Calculated properties

1. ZrBa₃O₅ [P4/mmm]: DFT (PBE) heat of formation -2.95 eV per atom
2. ZnYAsO [P4/nmm]: r2SCAN meta-GGA mean atomic volume 17.2 A^3/atom
3. Ga-doped Si (10^19.8 cm⁻³) grown at 1200 °C: HSE (25% exact exchange in Si, 33% in Ge) defect energies with mass action (remark: in holes, at the solubility limit) log10 of the doping limit in cm⁻³ 20.06
4. Hf₂Ge₃Te [Cmcm]: r2SCAN+rVV10 mass density 9.61 g/cm3, formation energy ΔE_cp relative to the most competing phases -2 meV per atom, crystal binding energy relative to isolated atoms 5.33 eV per atom, density of states at the Fermi energy 0.21 per eV per atom
5. PtRhGe(010) slab [Pnma]: r2SCAN meta-GGA workfunction 4.95 eV
6. beta1-trinickel silicide: r2SCAN meta-GGA mean atomic volume 10.4 A^3/atom
7. Rh₃ThSi₂ [P6/mmm]: r2SCAN+rVV10 highest magnetic moment on any atom 0.09 Bohr magnetons, saturation magnetic polarisation J_s 0.03 T, absolute value of the spin polarization at E_F 15 %, energy gain of the FM state over the most stable alternative spin configuration 12.4 meV per magnetic atom
8. LiY2BCl2 [P-3m1]: r2SCAN meta-GGA mass density 3.63 g/cm3, formation energy ΔE_cp relative to the most competing phases 63 meV per atom, crystal binding energy relative to isolated atoms 4.53 eV per atom, density of states at the Fermi energy 0.17 per eV per atom
9. CrVO4-type aluminum orthophosphate: r2SCAN meta-GGA mass density 3.50 g/cm3, formation energy ΔE_cp relative to the most competing phases 55 meV per atom, crystal binding energy relative to isolated atoms 5.86 eV per atom [measured: AlPO4 (berlinite, P3121): density = 2.64 g/cm³]
10. Li₂PtF₆ (lithium hexafluoroplatinate(IV)) [P312]: r2SCAN meta-GGA surface energy weighted by Wulff facet area fractions 0.35 J m⁻², percentage area of the main crystallographic form in the equilibrium habit 51 %, Wulff shape flatness 1.09, elongation of the equilibrium crystal shape 1, Wadell sphericity of the Wulff polyhedron 0.92, energy of formation of a 5 nm nanocrystal -2.295 eV per atom
11. ZrFe2CP [Cmcm]: r2SCAN meta-GGA magnetization M 0.00 μ_B/atom
12. SnS doped to 10^19.5 cm⁻³ with sodium and grown at 700 °C with the anion chemical potential a fraction 0.85 of the way from the anion-poor to the anion-rich limit: VASP (PBEsol with hybrid band edges) common logarithm of the number of holes per cubic centimeter 19.81, acceptor ionisation energy 0.00140 eV, log10(compensating charge concentration [cm^-3]) 15.09, supersaturation of the dopant -0.401 eV
13. Cd₃Lu₂Gd [P4/mmm]: r2SCAN meta-GGA magnetization M 1.32 μ_B/atom
14. Zr2Pd2P3 [R-3m], (0001) surface: RPBE E_ad of H using RPBE 0.75 eV, adsorption energy of OH calculated with the RPBE functional 0.90 eV, energy of adsorption of H minus that of OH using the Hammer–Hansen–Nørskov revised PBE (RPBE) functional -0.15 eV
15. ilmenite-type calcium metastannate: r2SCAN+rVV10 heat of formation -2.56 eV per atom
16. IrRhAs [F4̄3m]: r2SCANh magnetization M 0.00 μ_B/atom